Simulation summary

rev-vdW-DF2 predicts that the ALD surface step Ru(CO)5* + O* → Ru(CO)4* + CO2* on Ru(0001) with 5.0 nm⁻² of preadsorbed O (periodic surface cell of 1.59 square nanometres) (remark: the barrier may be far too high, as the path may not begin at the reactant's lowest pose) has a d(Ru–C) at the transition state for the bond being cleaved of 2.15 Å, a transition-state C–O distance for the bond being formed of 1.78 Å, an abs(ν_imag) at the TS, rigid slab of 452 1/cm, a Bader charge on the adsorbate in the transition state (net) of -1.31 e and a zero-point energy correction to the forward activation energy of 0.01 eV. rev-vdW-DF2 gives the reaction Ru(chd)(CO)3* → Ru(CO)3* + chd* on Al-terminated RuAl(100) precovered with 6.2 CH3 per nm² (1.61 nm² cell, chd: 1,3-cyclohexadiene) (remark: DFT didn't follow the whole path) a d(Ru–C) at the transition state for the bond being cleaved of 2.96 Å, an abs(ν_imag) at the TS, rigid slab of 126 1/cm, a Bader charge on the adsorbate in the transition state (net) of -1.60 e and a zero-point energy correction to the forward activation energy of -0.09 eV.